## NbIrSi(001) surface (space group No. 62), 14.5 Å thick film
DFT-r2SCAN results
work function: 4.3 eV

## CoPtNi (space group No. 44)
DFT-PBEsol results
volume: 12 Å³/atom